{"compound": "(110)-oriented Mo with a (2×1) superstructure of O in threefold hollows (one O per two surface Mo atoms)", "system": "MoCl5 adsorbed on a full inhibitor layer of butanethiol (bound by BuSH → C4H9S* + ½ H2; 5.0 per nm²), less one molecule per cell,, 1.82 nm² supercell", "method": "r²SCAN+rVV10", "remark": "the adsorbed precursor is ionized, so this holds only at about one per cell; the reference layer relaxed to a lower form", "shortest distance from the molecule's Cl to an inhibitor's H [Å]": 2.61, "height of the precursor's Mo above the undisturbed layer's top heavy atom [Å]": 0.5, "net Bader charge of the adsorbed molecule [e]": -0.77}